| compound | symmetry | theory | result | experiment |
|---|---|---|---|---|
| Ca1 Co1 La1 Nb1 O6 | Pc | r2SCAN+U | D_calc 5.71 g cm⁻³; decomposition energy ΔE_d (compound minus competing phases) -6 meV per atom | - |
| Fe1 Hf2 Si2 | C2/m | r2SCAN+rVV10 | D_calc 10.03 g cm⁻³; decomposition energy ΔE_d (compound minus competing phases) 8 meV per atom; E_coh 6.35 eV/atom; density of states at the Fermi level 0.44 per eV per atom | - |
| PbGe3Se4 | Pmc21 | r2SCAN+rVV10 | D_calc 6.19 g cm⁻³; E_coh 3.57 eV/atom | - |
| Au3 Hf1 | Pmmn | r²SCAN | D_calc 17.78 g cm⁻³; decomposition energy ΔE_d (compound minus competing phases) -11 meV per atom; E_coh 4.66 eV/atom; density of states at the Fermi level 0.41 per eV per atom | - |
| Ge1 Ho1 Ru1 | Pnma | r²SCAN | D_calc 10.23 g cm⁻³; decomposition energy ΔE_d (compound minus competing phases) 49 meV per atom; density of states at the Fermi level 0.75 per eV per atom | - |
| Hf5 N5 O2 | C2/m | r²SCAN | D_calc 11.88 g cm⁻³; decomposition energy ΔE_d (compound minus competing phases) 56 meV per atom; E_coh 7.49 eV/atom; density of states at the Fermi level 0.08 per eV per atom | - |
| ZrNiAl | P-62m | r²SCAN | D_calc 6.18 g cm⁻³; decomposition energy ΔE_d (compound minus competing phases) -60 meV per atom; E_coh 5.32 eV/atom; density of states at the Fermi level 0.35 per eV per atom | - |
| Cu1 K2 Sb1 | Cmcm | r²SCAN | D_calc 3.37 g cm⁻³; decomposition energy ΔE_d (compound minus competing phases) 15 meV per atom; E_coh 2.45 eV/atom | - |
| Mo1 Ni7 O16 | P-1 | r²SCAN | D_calc 4.97 g cm⁻³; decomposition energy ΔE_d (compound minus competing phases) 138 meV per atom; E_coh 4.48 eV/atom; density of states at the Fermi level 0.09 per eV per atom | - |
| Ba3 Mg1 Tl1 | Pmc21 | r2SCAN+rVV10 | D_calc 4.67 g cm⁻³; decomposition energy ΔE_d (compound minus competing phases) 65 meV per atom; E_coh 2.39 eV/atom; density of states at the Fermi level 0.84 per eV per atom | - |
| praseodymium stannate | Fd-3m | HSE | D_calc 6.95 g cm⁻³; decomposition energy ΔE_d (compound minus competing phases) -117 meV per atom | - |
| schiavinatoite (NbBO4) | - | GGA-PBEsol | D_calc 5.25 g cm⁻³; decomposition energy ΔE_d (compound minus competing phases) -71 meV per atom | density 5.27 g/cm³ (zircon type, X-ray density) |
| Co13 Fe2 | P-1 | r2SCAN+rVV10 | D_calc 8.97 g cm⁻³; decomposition energy ΔE_d (compound minus competing phases) 54 meV per atom; E_coh 4.99 eV/atom; density of states at the Fermi level 0.66 per eV per atom | - |
| Ag1 Nb1 Pd6 | Cmmm | r²SCAN | D_calc 11.33 g cm⁻³; decomposition energy ΔE_d (compound minus competing phases) 70 meV per atom; E_coh 4.47 eV/atom; density of states at the Fermi level 0.55 per eV per atom | - |
| F8 Sb2 Zn1 | C2/m | r²SCAN | D_calc 4.77 g cm⁻³; decomposition energy ΔE_d (compound minus competing phases) 27 meV per atom; E_coh 3.72 eV/atom | - |
| Sr5Bi2Te2S6 | P-3m1 | r2SCAN+rVV10 | D_calc 5.00 g cm⁻³; decomposition energy ΔE_d (compound minus competing phases) 9 meV per atom; E_coh 4.32 eV/atom | - |
| Ca5 Mn3 O24 Ti5 Y3 | P1 | r2SCAN+U | D_calc 4.64 g cm⁻³; decomposition energy ΔE_d (compound minus competing phases) 15 meV per atom | - |
| CsNaAu2 | Pnma | r²SCAN | D_calc 7.09 g cm⁻³; decomposition energy ΔE_d (compound minus competing phases) 33 meV per atom; E_coh 2.48 eV/atom | - |
| GdBiSe3 | R3m | r2SCAN+rVV10 | D_calc 6.92 g cm⁻³; decomposition energy ΔE_d (compound minus competing phases) 54 meV per atom; E_coh 4.24 eV/atom | - |
| Au1 Pd1 Sb2 | P-3m1 | r²SCAN | D_calc 10.20 g cm⁻³; decomposition energy ΔE_d (compound minus competing phases) 28 meV per atom; E_coh 3.37 eV/atom; density of states at the Fermi level 0.39 per eV per atom | - |
| Mo1 Ta1 W1 | Fmm2 | r²SCAN | D_calc 15.55 g cm⁻³; decomposition energy ΔE_d (compound minus competing phases) 82 meV per atom; E_coh 7.26 eV/atom; density of states at the Fermi level 0.45 per eV per atom | - |
| Cu1 Ho2 Rh1 | P21/m | r2SCAN+rVV10 | D_calc 10.08 g cm⁻³; decomposition energy ΔE_d (compound minus competing phases) -4 meV per atom; density of states at the Fermi level 0.67 per eV per atom | - |
| Cd1 Mg1 P4 Si2 | I-4 | r²SCAN | D_calc 3.13 g cm⁻³; E_coh 3.62 eV/atom | - |
| neodymium sulfide iodide | R-3m | r2SCAN+rVV10 | D_calc 4.97 g cm⁻³; decomposition energy ΔE_d (compound minus competing phases) -3 meV per atom | density 5.01 g/cm³ (rhombohedral, X-ray density) |